Simulation summary

## BaSr3Ge2 in P2_1/m, (100) face
r2SCAN results
ionization potential (IP): 1.86 eV

## M'-LuTaO4 in P2/c, (010) face
r2SCAN results
ionization potential (IP): 7.98 eV

## Mg4V2O9 in P-3c1, (10-14) face
r2SCAN results
ionization potential (IP): 6.48 eV

## Mg2Ni2Ta2O9 in Pbcn, (100) face
r2SCAN+U results
ionization potential (IP): 5.92 eV

## Sc2TeS2 in Fdd2, (100) face
r2SCAN results
ionization potential (IP): 5.36 eV

## RuTeS in Pbca, (001) face
r2SCAN results
ionization potential (IP): 4.59 eV

## Lu2Hf2O7 in C2/m, (111) face
r2SCAN results
ionization potential (IP): 6.35 eV

## Pb2(BF4)F3 in P-1, (001) face
r2SCAN+rVV10 results
ionization potential (IP): 8.95 eV

## LiWO2 in P-1, (20-1) face
r2SCAN results
ionization potential (IP): 3.86 eV

## Li2WO4 in Fd-3m, (100) face
r2SCAN results
ionization potential (IP): 7.83 eV

## KSc3O5 in C2/m, (100) face
r2SCAN+rVV10 results
ionization potential (IP): 4.94 eV

## CaLa2SnO6 in P21/c, (11-2) surface
r2SCAN+rVV10 results
ionization potential (IP): 5.75 eV

## zinc-blende CdS in F-43m, (110) face
r2SCAN+rVV10 results
ionization potential (IP): 6.27 eV
experimental value: CdS (phase not stated): ionisation energy = 6.7 eV (single crystal, (110) face, 1x1 surface)

## La2NiHfO6 in P21/c, (11-2) surface
r2SCAN+U results
ionization potential (IP): 5.64 eV

## RbReO4 in Pbcn, (010) face
r2SCAN+rVV10 results
ionization potential (IP): 7.76 eV

## HgSiI2 in Pmma, (100) face
r2SCAN+rVV10 results
ionization potential (IP): 5.49 eV

## YAgBr2Cl2 in Cmmm, (100) surface
r2SCAN results
ionization potential (IP): 6.28 eV

## Cu2BeSnS4 in I-42m, (001) face
r2SCAN results
ionization potential (IP): 4.85 eV

## Cu3Mn2Ta2O12 in Pn-3, (100) surface
r2SCAN+U results
ionization potential (IP): 6.52 eV

## Zn2PdO3 in P4_2/mmc, (116) face
r2SCAN results
ionization potential (IP): 5.04 eV

## Ca2MgO3 in P-3m1, (10-12) face
r2SCAN results
ionization potential (IP): 4.43 eV

## red ZnP2, (001) face
r2SCAN results
ionization potential (IP): 5.16 eV

## Na2ZnSnO4 in Pc, (010) face
r2SCAN results
ionization potential (IP): 5.76 eV

## Ag2SiSe3 in Imm2, (100) surface
r2SCAN results
ionization potential (IP): 5.52 eV

## MgB2O4 in I-4, (110) face
r2SCAN results
ionization potential (IP): 7.53 eV

## Sr2Ta2O7 in Cmcm, (010) surface
r2SCAN results
ionization potential (IP): 6.74 eV

## KPdNb3O9 in Pnc2, (100) face
r2SCAN results
ionization potential (IP): 4.99 eV

## LaO(O2) in Cmcm, (010) surface
r2SCAN results
ionization potential (IP): 5.39 eV

## As2TeSe2 in C2/m, (201) face
r2SCAN+rVV10 results
ionization potential (IP): 5.29 eV

## KCu3Zr2O6 in P63/mcm, (11-20) surface
r2SCAN results
ionization potential (IP): 4.63 eV

## NaCu3Hf2O6 in C2/m, (100) surface
r2SCAN results
ionization potential (IP): 4.92 eV

## AgScSnSe4 in Imma, (110) face
r2SCAN results
ionization potential (IP): 5.90 eV